DFT results

Q: What does transition-state theory on rev-vdW-DF2 give for a single Au adatom on monolayer h-BN under 3% of biaxial tension (remark: the same calculation in r2SCAN+rVV10 missed its lab check on barriers; the prefactor is assumed, and may be tenfold off; only a scale, as the barrier is under 3 kT)?
A: The hop frequency per pathway in the easiest direction at 25 °C is 1.7e+12 s⁻¹, the hop frequency per pathway in the easiest direction at 100 °C is 2.7e+12 s⁻¹, the hop frequency per pathway in the easiest direction at 250 °C is 5.1e+12 s⁻¹ and the hop frequency per pathway in the easiest direction at 400 °C is 7.8e+12 s⁻¹.

Q: What does transition-state theory on PBEsol give for one iridium atom adsorbed on a 1T-phase SnS2 monolayer (remark: the same calculation in r2SCAN+rVV10 missed its lab check on barriers; the prefactor is assumed, and may be tenfold off)?
A: The hop frequency per pathway in the easiest direction at 25 °C is 3e-26 s⁻¹, the hop frequency per pathway in the easiest direction at 100 °C is 1.9e-18 s⁻¹, the hop frequency per pathway in the easiest direction at 250 °C is 1.6e-09 s⁻¹ and the hop frequency per pathway in the easiest direction at 400 °C is 0.00015 s⁻¹.

Q: What does transition-state theory on r2SCAN+rVV10 give for a single Na adatom on Cu(110) (remark: this method missed its lab check on barriers; only a scale, as the barrier is under 3 kT)?
A: The hop frequency per pathway in the easiest direction at 25 °C is 2.5e+11 s⁻¹, the hop frequency per pathway in the easiest direction at 100 °C is 3.6e+11 s⁻¹, the hop frequency per pathway in the easiest direction at 250 °C is 5.5e+11 s⁻¹ and the hop frequency per pathway in the easiest direction at 400 °C is 6.9e+11 s⁻¹.

Task: estimate the transition-state theory on r2SCAN+rVV10 result for an individual Sb atom on an uncovered ZrN(100) substrate (remark: this method missed its lab check on barriers; the program warned about an electronic state).
Answer: hop frequency per pathway in the easiest direction at 25 °C 0.017 s⁻¹, hop frequency per pathway in the easiest direction at 100 °C 13 s⁻¹, hop frequency per pathway in the easiest direction at 250 °C 24000 s⁻¹ and hop frequency per pathway in the easiest direction at 400 °C 1.6e+06 s⁻¹

Q: What does transition-state theory on PBEsol with r2SCAN+rVV10's prefactor give for an individual cobalt adatom on a two-monolayer pseudomorphic palladium film on Ru(0001) (remark: not checked against measurements; the added element's arrangement is assumed)?
A: The hop frequency per pathway in the easiest direction at 25 °C is 1.2e+10 s⁻¹ and the hop frequency per pathway in the easiest direction at 100 °C is 3.2e+10 s⁻¹.

Q: What does transition-state theory on RPBE with r2SCAN+rVV10's prefactor give for a Cl adatom on Mg(0001) (remark: the same calculation in r2SCAN+rVV10 missed its lab check on barriers)?
A: The hop frequency per pathway in the easiest direction at 25 °C is 4.9e+10 s⁻¹ and the hop frequency per pathway in the easiest direction at 100 °C is 1.1e+11 s⁻¹.

Q: What does transition-state theory on PBEsol with r2SCAN+rVV10's prefactor give for an individual Mg atom on an uncovered InAs(110) substrate (remark: the same calculation in r2SCAN+rVV10 missed its lab check on barriers; the adatom is metastable, as it's lower once it enters or rearranges the surface)?
A: The hop frequency per pathway in the easiest direction at 25 °C is 59 s⁻¹, the hop frequency per pathway in the easiest direction at 100 °C is 9400 s⁻¹, the hop frequency per pathway in the easiest direction at 250 °C is 3e+06 s⁻¹ and the hop frequency per pathway in the easiest direction at 400 °C is 7.5e+07 s⁻¹.

Task: estimate the transition-state theory on PBEsol with r2SCAN+rVV10's prefactor result for a Si adatom on Al(100) (remark: the same calculation in r2SCAN+rVV10 missed its lab check on barriers).
Answer: hop frequency per pathway in the easiest direction at 25 °C 0.0017 s⁻¹, hop frequency per pathway in the easiest direction at 100 °C 2.1 s⁻¹, hop frequency per pathway in the easiest direction at 250 °C 7600 s⁻¹ and hop frequency per pathway in the easiest direction at 400 °C 700000 s⁻¹

Q: What does transition-state theory on r2SCAN+rVV10 with PBEsol's prefactor give for a Cr adatom on Rh(110) (remark: this method missed its lab check on barriers; the slab's magnetism may be an artefact)?
A: The hop frequency per pathway in the easiest direction at 25 °C is 5.3e+07 s⁻¹, the hop frequency per pathway in the easiest direction at 100 °C is 4e+08 s⁻¹, the hop frequency per pathway in the easiest direction at 250 °C is 4e+09 s⁻¹ and the hop frequency per pathway in the easiest direction at 400 °C is 1.4e+10 s⁻¹.

Q: What does transition-state theory on r2SCAN+rVV10 give for a single Co adatom on bare TaC(100) (remark: this method missed its lab check on barriers; functionals disagree on its spin)?
A: The hop frequency per pathway in the easiest direction at 25 °C is 6.2e+08 s⁻¹, the hop frequency per pathway in the easiest direction at 100 °C is 2.7e+09 s⁻¹, the hop frequency per pathway in the easiest direction at 250 °C is 1.4e+10 s⁻¹ and the hop frequency per pathway in the easiest direction at 400 °C is 3.6e+10 s⁻¹.

Task: estimate the transition-state theory on HSE06//r2SCAN+rVV10 with r2SCAN+rVV10's prefactor result for a single Al adatom on single-layer WS2 with its in-plane lattice constant expanded by 3% in both directions (remark: the same calculation in r2SCAN+rVV10 missed its lab check on barriers; the program warned about an electronic state; may depend on the cell and k-mesh).
Answer: hop frequency per pathway in the easiest direction at 25 °C 1.2e+08 s⁻¹, hop frequency per pathway in the easiest direction at 100 °C 9.7e+08 s⁻¹, hop frequency per pathway in the easiest direction at 250 °C 1.1e+10 s⁻¹ and hop frequency per pathway in the easiest direction at 400 °C 4.1e+10 s⁻¹

Q: What does transition-state theory on r2SCAN+rVV10 give for one copper atom adsorbed on a 1T-phase HfSe2 monolayer (remark: this method missed its lab check on barriers; may depend on the cell and k-mesh)?
A: The hop frequency per pathway in the easiest direction at 25 °C is 280 s⁻¹, the hop frequency per pathway in the easiest direction at 100 °C is 30000 s⁻¹, the hop frequency per pathway in the easiest direction at 250 °C is 6e+06 s⁻¹ and the hop frequency per pathway in the easiest direction at 400 °C is 1.1e+08 s⁻¹.

Q: What does transition-state theory on HSE06//r2SCAN+rVV10 with r2SCAN+rVV10's prefactor give for a lone In adatom on F/Si(111) with every first-layer Si atom bearing one F (remark: the same calculation in r2SCAN+rVV10 missed its lab check on barriers; the program warned about an electronic state; an idealized termination)?
A: The hop frequency per pathway in the easiest direction at 25 °C is 3.9e+10 s⁻¹.

Task: estimate the transition-state theory on r2SCAN+rVV10 result for an individual copper adatom on a two-monolayer pseudomorphic ruthenium film on Pt(111) (remark: not checked against measurements; the added element's arrangement is assumed).
Answer: hop frequency per pathway in the easiest direction at 25 °C 1.4e+10 s⁻¹ and hop frequency per pathway in the easiest direction at 100 °C 4e+10 s⁻¹

Task: estimate the transition-state theory on r2SCAN+rVV10 with RPBE's prefactor result for a Si adatom on Ni(111) (remark: this method missed its lab check on barriers; only a scale, as the barrier is under 3 kT).
Answer: hop frequency per pathway in the easiest direction at 250 °C 2.4e+11 s⁻¹ and hop frequency per pathway in the easiest direction at 400 °C 4.4e+11 s⁻¹

Q: What does transition-state theory on r2SCAN+rVV10 give for a single Ni adatom on Mo(211) (remark: this method missed its lab check on barriers; the slab's magnetism may be an artefact)?
A: The hop frequency per pathway in the easiest direction at 25 °C is 26000 s⁻¹, the hop frequency per pathway in the easiest direction at 100 °C is 1.1e+06 s⁻¹, the hop frequency per pathway in the easiest direction at 250 °C is 8e+07 s⁻¹ and the hop frequency per pathway in the easiest direction at 400 °C is 8.6e+08 s⁻¹.

Task: estimate the transition-state theory on r2SCAN+rVV10 result for Ag₁ on hydroxylated α-Al2O3(0001) (15.3 bridging OH nm⁻²) (remark: this method missed its lab check on barriers).
Answer: hop frequency per pathway in the easiest direction at 25 °C 5.1e+08 s⁻¹, hop frequency per pathway in the easiest direction at 100 °C 2.2e+09 s⁻¹, hop frequency per pathway in the easiest direction at 250 °C 1.1e+10 s⁻¹ and hop frequency per pathway in the easiest direction at 400 °C 2.8e+10 s⁻¹

Task: estimate the transition-state theory on rev-vdW-DF2 with r2SCAN+rVV10's prefactor result for an individual Cl atom on an uncovered GaAs(110) substrate (remark: the same calculation in r2SCAN+rVV10 missed its lab check on barriers).
Answer: hop frequency per pathway in the easiest direction at 25 °C 1100 s⁻¹, hop frequency per pathway in the easiest direction at 100 °C 84000 s⁻¹, hop frequency per pathway in the easiest direction at 250 °C 1.2e+07 s⁻¹ and hop frequency per pathway in the easiest direction at 400 °C 1.9e+08 s⁻¹

Q: What does transition-state theory on r2SCAN+rVV10 with PBEsol's prefactor give for a single W adatom on W(110) with Cr in a quarter of its top layer (remark: not checked against measurements; the slab's magnetism may be an artefact; the added element's arrangement is assumed)?
A: The hop frequency per pathway in the easiest direction at 25 °C is 9.1e-12 s⁻¹, the hop frequency per pathway in the easiest direction at 100 °C is 4.4e-07 s⁻¹, the hop frequency per pathway in the easiest direction at 250 °C is 0.095 s⁻¹ and the hop frequency per pathway in the easiest direction at 400 °C is 86 s⁻¹.

Task: estimate the transition-state theory on PBEsol with r2SCAN+rVV10's prefactor result for a single Rh adatom on Au(111) (remark: the same calculation in r2SCAN+rVV10 missed its lab check on barriers; functionals disagree on its spin; only a scale, as the barrier is under 3 kT).
Answer: hop frequency per pathway in the easiest direction at 400 °C 2.1e+11 s⁻¹

Q: What does transition-state theory on HSE06//r2SCAN+rVV10 with r2SCAN+rVV10's prefactor give for an individual Na atom on an uncovered MgO(100) substrate (remark: the same calculation in r2SCAN+rVV10 missed its lab check on barriers; only a scale, as the barrier is under 3 kT)?
A: The hop frequency per pathway in the easiest direction at 250 °C is 3.6e+11 s⁻¹ and the hop frequency per pathway in the easiest direction at 400 °C is 6.6e+11 s⁻¹.

Task: estimate the transition-state theory on RPBE with PBEsol's prefactor result for a Ge adatom on Pd(111) (remark: the same calculation in r2SCAN+rVV10 missed its lab check on barriers; the slab's magnetism may be an artefact).
Answer: hop frequency per pathway in the easiest direction at 25 °C 1.3e+09 s⁻¹, hop frequency per pathway in the easiest direction at 100 °C 6e+09 s⁻¹, hop frequency per pathway in the easiest direction at 250 °C 3.5e+10 s⁻¹ and hop frequency per pathway in the easiest direction at 400 °C 9.3e+10 s⁻¹

Q: What does transition-state theory on r2SCAN+rVV10 give for a single Mg adatom on bare TiC(100) (remark: this method missed its lab check on barriers)?
A: The hop frequency per pathway in the easiest direction at 25 °C is 6.9e+07 s⁻¹, the hop frequency per pathway in the easiest direction at 100 °C is 5.3e+08 s⁻¹, the hop frequency per pathway in the easiest direction at 250 °C is 5.4e+09 s⁻¹ and the hop frequency per pathway in the easiest direction at 400 °C is 1.9e+10 s⁻¹.

Task: estimate the transition-state theory on PBEsol with r2SCAN+rVV10's prefactor result for a Co adatom on Zn(0001) (remark: the same calculation in r2SCAN+rVV10 missed its lab check on barriers; the adatom is metastable, as it's lower once it enters or rearranges the surface; functionals disagree on its spin).
Answer: hop frequency per pathway in the easiest direction at 25 °C 5.7e+08 s⁻¹, hop frequency per pathway in the easiest direction at 100 °C 3.2e+09 s⁻¹, hop frequency per pathway in the easiest direction at 250 °C 2.3e+10 s⁻¹ and hop frequency per pathway in the easiest direction at 400 °C 7e+10 s⁻¹